Simulation summary

film of R-3m TlBiS2(0001) on Fm-3m PbTe(111) by r²SCAN+rVV10 with HSE06 band edges (remark: this method missed its lab check) -> valence offset (film less substrate) -0.12 eV, conduction offset (film less substrate) -0.08 eV